DFT results

- FeNiCuGe2 in No. 156, (10-10) slab: r2SCAN meta-GGA surface energy 1.37 J/m²
- CaIr2GaGe in No. 107: r2SCAN meta-GGA bulk modulus 126 GPa